We ran SG4 on the (001) surface of CaSn2Bi2 in Cmcm (9.2 Å film) (remark: doubtful: it includes the strain energy of another functional's geometry) and found that its surface formation energy is 0.6 J/m².